Computed values

[r2SCAN+rVV10] MoBa2O4 in I4/mmm: mean atomic volume = 15.5 Å3/atom